| formula | symmetry | case | theory | remark | result |
|---|---|---|---|---|---|
| silicon-rich hydrogenated amorphous silicon nitride (SiN:H) with 13% H (modelled as Si52N56H16) | - | reaction Si-H + NH3 → Si-NH2 + H2 of one molecule with one Si-H bond, at one 1.48 Å bond picked as typical, with the attacked Si bonded to H at 1.48, N at 1.75, N at 1.76 and Si at 2.25 Å, and the leaving H to 1 Si | r2SCAN on r2SCAN+rVV10 geometries | barely checked against measurements; the glass is a bond-switching model; probably about 0.2 eV too low, to judge by coupled cluster on molecules | reaction barrier measured from the free molecule and the empty glass 1.61 eV; activation energy relative to the molecule's lowest-energy state next to the bond 1.72 eV |
| theta-aluminium oxide | - | vacancy–N defect pair (V<sub>Al</sub>–N<sub>O</sub>), charge +1, spin 1/2, on the Al site with 4 O at a mean 1.77 Å and the O site with 3 Al at a mean 1.83 Å, about C1 symmetry, nucleus: Al with 6 O at 1.85 to 2.00 Å, part of the defect, 2.73 Å from the atom with the most spin | DD-PBE0 on HSE06 geometries | the isotropic part lacks core polarization | a<sub>iso</sub>(²⁷Al) -0.41 MHz; axial part b of the aluminum-27 hyperfine interaction (A∥ = A<sub>iso</sub> + 2b) 0.76 MHz |
| free-standing rock-salt (Fm-3m) ZnO(110) slab with 10 cation layers | - | 2×2 cell, with 3 HF taken up on each face per 51 Å² cell | r2SCAN+rVV10 | not checked against measurements | σ<sub>surf</sub> along the 6.02 Å cell vector (tension-positive convention) -1.52 N/m; surface stress ⊥ 6.02 Å cell edge (+ tensile, − compressive) -0.27 N/m; unsigned shear surface stress along the cell's 6.02 Å side 0.00 N/m |
| free monolayer of h-BN | - | one impact of a neutral 5 eV Cl atom, incident along the normal, aimed at a point 0.1 Å from the highest B atom, on a line that passes 0.10 Å from B at the top and 1.38 Å from N at the top, slab at 0 K | r2SCAN molecular dynamics | not checked against measurements; an atom too slow to escape was removed all the same; one trajectory, not a mean | final count N<sub>broken</sub> of broken slab bonds 0.00 |
| amorphous Ga-Zn oxide (Ga:Zn = 2:1) | - | Zn atom (bonded to 4 O; 3.24 Å from the defect) at interstitial H (charge -1; as a hydroxyl; nearest metals Ga at 2.5 Å, Zn at 2.5 Å, Ga at 2.5 Å, Ga at 2.7 Å and Ga at 2.8 Å) | LAK on r2SCAN geometries | such values missed their lab check; a learned potential made the glass; metals trap two of the electrons | QCC C_Q for Zn-67 23.5 MHz |
| InAs (F-43m) with Mn replacing 3.12% of the In atoms (5.6×10²⁰ cm⁻³) | - | periodic array of neutral dopants, at the undoped r2SCAN+rVV10 lattice, no spin-orbit coupling | TASK on r2SCAN geometries | the same calculation in HSE06 missed its lab check | blue shift of the absorption edge 0.280 eV; hole Drude effective mass 0.488 mₑ; ħω_p 1.25 eV |
| isolated slab with 8 metal-atom layers built from bulk P21/c Hf<sub>0.5</sub>Zr<sub>0.5</sub>O<sub>2</sub> in the (011) orientation | - | Hf and Zr in alternate planes, with 3 HCl taken up on each face per 38 Å² cell | one-shot HSE06 on r2SCAN+rVV10 orbitals and geometries | not checked against measurements | surface formation energy (mean of both faces, relative to the crystal and free HCl at 0 K) -0.20 J m⁻²; energy above the monoclinic bulk (space group P21/c), with HCl referenced to the free molecule at 0 K -58.6 meV per cation; mean HCl uptake energy per molecule, relative to the adsorbate-free film (negative if downhill) -1.366 eV |
| bond cleavage in CH<sub>3</sub>CH<sub>2</sub>I* to yield CH<sub>3</sub>CHI* and H* on Ir(111) with an acetylacetonate adlayer of 3.1 ligands nm⁻² | - | 1.61 nm² cell, acac: acetylacetonate | harmonic transition-state theory on RPBE//rev-vdW-DF2 | the layer rearranges into a higher form than its reference, and a lower one may exist; the layer rearranges into a lower form than its reference; the layer has a lower arrangement that the search missed; the search may have missed a lower arrangement of the layer | base-10 logarithm of the per-site reverse rate constant in s⁻¹ at 300 °C and unit coverages 8.1 |
| TiSi<sub>2</sub>O<sub>6</sub> in the amorphous state | - | one Xe atom | PBE0-D3(BJ) on r2SCAN+rVV10 geometries | not checked against measurements; a learned potential made the glass; in some cells counted from a lower form of the glass | activation energy for diffusion, from the most stable site to the top of the easiest path through the glass (median of 5 cells) 2.91 eV |
| amorphous phase of In-Ga-Zn-O with 2:1:2 cation stoichiometry | - | O atom (bonded to 2 In and 1 Zn; 2.92 Å from the defect) at an O vacancy holding two H (charge 0; as two H on metals; the missing O was bonded to 1 In, 1 Ga and 1 Zn; nearest metals Ga at 1.7 Å, Zn at 2.1 Å, In at 2.2 Å, Zn at 3.4 Å and Ga at 3.5 Å) | LAK on r2SCAN geometries | such values missed their lab check; a learned potential made the glass | C_Q(¹⁷O) 5.25 MHz |
| C (carbon) | Fd-3m, No. 227 | C-site Ti impurity at the 30-degree Shockley partial dislocation, Burgers vector 1/6⟨112⟩, line along ⟨110⟩, glide plane (111), core structure: glide set, with its core atoms paired along the line, one defect per 10.1 Å of line | r2SCAN | - | d<sub>NN</sub>(Ti) at the dislocation core, q = 0 1.86 Å; Löwdin atomic charge of Ti at the dislocation core (defect charge state 0) 0.93 e; distance of the lowest-energy site from the dislocation core centre, charge state 0 1.9 Å; excess Voronoi volume, in the undecorated dislocation core, of the lowest-energy site for defect charge 0 8.4 % |
| m-hafnium dioxide | - | Cr incorporated on the Hf sublattice, charge -1, 3 unpaired electrons, no free-carrier scattering, averaged over directions | HSE06 (partly with r2SCAN force constants) + T-matrix and Boltzmann transport | the same calculation in r2SCAN missed its lab check on dopants that give free carriers; the defect's scattering is probably a little low; leaves out scattering by the defect's spin or reorientation; the host's anharmonic force constants fit less well than usual | critical defect concentration for a 10% drop in κ<sub>L</sub> at 300 K 1.1e+20 cm^-3 |
| anatase TiO2 | I41/amd | N on O's site, net spin 2 μB at charge +3 and 1 μB at charge +2, in a metastable form at charge +3 | HISS | one charge is never the lowest (negative U); a lower electronic state was found; one vibration describes it poorly; the host also self-traps holes; such barriers missed their lab check, and real ones can be far lower | classical barrier for hole capture at charge state +2 (configuration-coordinate diagram) 0.00 eV; activation barrier for capture of a hole at charge +2, Marcus model 0.00 eV |
| Mo(110) (clean) | - | band of the C-H stretch of CH bonded to two C and two Mo (the lower in wavenumber of 2 such; one mode per cell) at the reacting site after the step aniline → NHPh* + H* (aniline dissociates at a bond to H), 1.1 nm² cell | r2SCAN+rVV10 | not checked against measurements; the product may have lower forms | integrated IR absorption intensity per cell, polarised along the surface normal 0.0 km/mol |
| clean CaO(100) surface | - | reaction Ca* + 2 HCl(g) + 2 CO(g) → Ca vacancy holding 2 H + CaCl2(CO)2(g) at a top Ca atom (originally bonded to 5 O), 1.37 nm² cell | HSE06-D3(BJ)//r2SCAN+rVV10 | not checked against measurements | ΔE<sub>overall</sub> per atom removed -0.47 eV |
| polar o-Hf<sub>0.5</sub>Zr<sub>0.5</sub>O<sub>2</sub> with 12.5% of the cations replaced by Sc and 3.12% of the O sites left vacant as compensation | - | (111) film at +2% biaxial strain, one quasi-random Hf14Zr14Sc4O62 cell, lowest unconstrained path found for polarization reversal in 32 formula units | PBEsol | not checked against measurements; the polar phase is strongly distorted | energy barrier for polarization reversal 6.9 meV per formula unit |